{"formula": "MgInAlTe4", "sg": "I-4, No. 82", "case": "point defect Li_Mg", "xc": "r²SCAN+rVV10 with HSE06 band edges", "remark": "further charges may be stable", "zero phonon line (electron capture at charge 0) [eV]": 1.83}
{"formula": "Cs2Te3", "sg": "Cmc21, No. 36", "case": "point defect V_Te, 8b (0.25, 0.33, 0.85)", "xc": "r²SCAN+rVV10 with HSE06 band edges", "zero phonon line (electron capture at charge +1) [eV]": 0.75, "relaxation energy (electron capture at charge +1) [eV]": 0.45, "mean phonon energy (electron capture at charge +1) [meV]": 7, "lower bound on the Huang Rhys factor (electron capture at charge +1)": 63.5, "classical barrier to nonradiative capture (electron capture at charge +1) [eV]": 0.05}
{"formula": "molybdenite (molybdenum disulfide)", "sg": "P63/mmc, No. 194", "case": "point defect F_S", "xc": "DD-RSH-CAM", "remark": "The perfect crystal gains by a distortion that a defect or a carrier set off in another calculation, so it is probably unstable at 0 K, and these numbers are for the undistorted form", "zero phonon line (electron capture at charge +1) [eV]": 0.91, "relaxation energy (electron capture at charge +1) [eV]": 0.36, "mean phonon energy (electron capture at charge +1) [meV]": 20, "lower bound on the Huang Rhys factor (electron capture at charge +1)": 17.7, "classical barrier to nonradiative capture (electron capture at charge +1) [eV]": 0.21, "emission peak if radiative (electron capture at charge +1) [eV]": 0.55}
{"formula": "ZnAu2F8", "sg": "P21/c, No. 14", "case": "point defect V_Zn", "xc": "r²SCAN with HSE06 band edges", "remark": "further charges may be stable", "zero phonon line (electron capture at charge -1) [eV]": 1.42, "relaxation energy (electron capture at charge -1) [eV]": 0.60, "mean phonon energy (electron capture at charge -1) [meV]": 61, "lower bound on the Huang Rhys factor (electron capture at charge -1)": 9.9, "classical barrier to nonradiative capture (electron capture at charge -1) [eV]": 0.27, "emission peak if radiative (electron capture at charge -1) [eV]": 0.81}